DFT results

triclinic Ca2Si3GeO10 in #2; r2SCAN; ε(0): 10.1